{"formula": "(101̄0) Cs₃F₂Cl surface", "sg": "P3̄m1, #164", "case": "7.6 Å thick film", "xc": "PBEsol+D3(BJ)", "E_vac − E_CBM [eV]": 0.71}
{"formula": "(112̄0) TlO₃Cl surface", "sg": "R3m, #160", "case": "8.9 Å thick film", "xc": "HSE06", "E_vac − E_VBM [eV]": 7.27}
{"formula": "(110) Mg₃Y₂ surface", "sg": "P4/mmm, #123", "case": "10.5 Å thick film", "xc": "r²SCAN", "density of states within about 0.2 eV of the Fermi energy [states/eV per atom]": 1.000}
{"formula": "(100) PuOCl surface", "sg": "P4/nmm, #129", "case": "3.9 Å thick film", "xc": "HSE06", "remark": "doubtful", "E_vac − E_CBM [eV]": 2.58}
{"formula": "(100) TlNbOF₄ surface", "sg": "C2, #5", "case": "9.3 Å thick film", "xc": "HLE16", "calculated direct gap E_g,dir [eV]": 3.902}
{"formula": "D019 MoCo₃", "sg": "P6₃/mmc, #194", "case": "Ag_Co defect, on 1 of 18 sublattice sites", "xc": "r²SCAN", "lattice parameter a [Å]": 5.089, "cell length c [Å]": 4.167, "doped-site bond distance d_avg, averaged over the 12 nearest neighbours [Å]": 2.609, "relative change in mean atomic volume [%]": 2.920}
{"formula": "(110) Ti₃FeN surface", "sg": "Cmcm, #63", "case": "11.4 Å thick film", "xc": "LDA", "WF [eV]": 3.05}
{"formula": "MoPt2-type WPt₂", "case": "Ag_W defect, on 1 of 9 sublattice sites", "xc": "N12", "remark": "doubtful", "substitutional energy [eV]": 1.63}
{"formula": "NiCl₂", "sg": "P6₃mc, #186", "case": "Te_Cl defect (site 2 of 2), on 1 of 16 sublattice sites", "xc": "PET-OMat-S (machine-learned potential)", "remark": "doubtful: it includes the strain energy of another functional's geometry", "substitutional energy [eV]": 1.82}
{"formula": "Fe2Co3PdPt", "sg": "Cm", "xc": "AM05", "magnetic moment [μ_B/atom]": 1.59}
{"formula": "CuCdGaS3", "sg": "Cm", "xc": "HSE06", "bulk elastic modulus [GPa]": 68}
{"formula": "AgAu₂Sn", "sg": "Cmc2₁, #36", "xc": "PET-OMat-S (machine-learned potential)", "max. Γ phonon freq. (computed cell) [cm-1]": 137.8}
{"formula": "(001) AmI₂ surface", "sg": "P2₁/c, #14", "case": "7.6 Å thick film", "xc": "r2SCAN+SOC", "magnetic moment [μ_B/atom]": 2.29}
{"formula": "Zr₂Ir₂NiCuAl₂", "sg": "P4̄m2, #115", "case": "Ni_Al (q = 0) defect, supercell size: 32 atoms", "xc": "r2SCAN+rVV10", "density of states within about 0.4 eV of the Fermi energy [states/eV per atom]": 0.635}
{"formula": "(010) CoCuInBi surface", "sg": "Pmc2₁, #26", "case": "5.5 Å thick film", "xc": "PBEsol+SOC", "density of states within about 0.2 eV of the Fermi energy [states/eV per atom]": 0.698, "largest local spin magnetic moment μ_spin [μB]": 0.664, "maximum on-site orbital magnetic moment (absolute value) [μB]": 0.086}
{"formula": "CdHgSSe", "sg": "P3m1", "xc": "PET-OMat-S+D3(BJ) (machine-learned potential)", "average volume per atom [Å3/atom]": 27.3}
{"formula": "Ba₂In₂O₅", "sg": "Ima2, #46", "case": "Si_In defect (6-fold site), on 1 of 8 sublattice sites", "xc": "r²SCAN", "substitutional energy [eV]": -1.62}
{"formula": "In₂Ga₂Al₃P₇", "sg": "R3m, #160", "case": "V_In (q = 0) defect (site 1 of 2), supercell size: 42 atoms", "xc": "PBEsol", "remark": "doubtful: the moment doesn't fit the electron count, so bands are partly filled on this k-mesh", "total spin moment m_s of the cell [μB]": 0.778, "largest local spin magnetic moment μ_spin [μB]": 0.220}
{"formula": "Sr5CaZn6", "sg": "Cmmm", "case": "(010) surface, 8.0 Å film", "xc": "HISS", "remark": "doubtful: it includes the strain energy of another functional's geometry", "surface energy γ [J m-2]": 0.57}
{"formula": "Hf3Si", "sg": "I4/mmm", "case": "neutral Hf vacancy (site 2 of 2), 36-atom cell", "xc": "HSE06", "density of states within about 0.4 eV of the Fermi energy [states/eV per atom]": 0.582}
{"formula": "(112̄0) TaW₂MoN₄ surface", "sg": "P6̄m2, #187", "case": "7.1 Å thick film", "xc": "r2SCAN+SOC", "remark": "doubtful: it includes the strain energy of another functional's geometry", "surface energy γ [J m-2]": 2.70}
{"formula": "(100) D022 VAl₃ surface", "sg": "I4/mmm, #139", "case": "7.5 Å thick film", "xc": "LDA", "magnetic moment [μ_B/atom]": 0.10}
{"formula": "NaLi2CrO4", "sg": "I-42m", "case": "(100) surface, 10.0 Å film", "xc": "HSE06", "calculated E_g [eV]": 2.19}
{"formula": "Ag3Al5", "sg": "P2/m", "case": "neutral Ag-on-Al antisite (next to 3 Ag and 9 Al), 32-atom cell", "xc": "PBEsol", "density of states within about 0.4 eV of the Fermi energy [states/eV per atom]": 0.308}
{"formula": "NbIrB₃", "sg": "Cmcm, #63", "xc": "PBEsol", "average volume per atom [Å3/atom]": 9.5}
{"formula": "ordered Hf₀.₅Zr₀.₅Zn", "sg": "P4/mmm, #123", "case": "Nb_Zr defect, on 1 of 8 sublattice sites", "xc": "r²SCAN", "substitutional energy [eV]": 0.87}
{"formula": "MgScZr", "sg": "P4/nmm, #129", "xc": "HSE06", "density of states within about 0.4 eV of the Fermi energy [states/eV per atom]": 0.714}
{"formula": "(110) MoRh₄ surface", "sg": "I4/m, #87", "case": "4.3 Å thick film", "xc": "HSE12", "density of states within about 0.2 eV of the Fermi energy [states/eV per atom]": 0.623}
{"formula": "V4GaGe", "sg": "P4/mmm", "case": "As substituting for Ge, 1 in 4", "xc": "HSE06", "density of states within about 0.4 eV of the Fermi energy [states/eV per atom]": 0.425}
{"formula": "MnB", "sg": "Cmcm", "case": "(001) surface, 4.4 Å film", "xc": "PBEsol+DMFT", "maximum long-time d-shell magnetic moment in the paramagnetic phase [μB]": 2.853, "largest instantaneous d-shell magnetic moment [μB]": 3.176}
{"formula": "BaSrSn₃O₈", "sg": "Cm, #8", "xc": "MACE-MPA-0 (machine-learned potential)", "average volume per atom [Å3/atom]": 16.1}
{"formula": "(010) Hf₂ZrRhAu₂Al₃ surface", "sg": "Amm2, #38", "case": "5.8 Å thick film", "xc": "HSE06", "WF [eV]": 3.50}